With PBE0, we obtain for TiHf2O6 in Immm, no. 71 a theoretical band gap of 4.03 eV.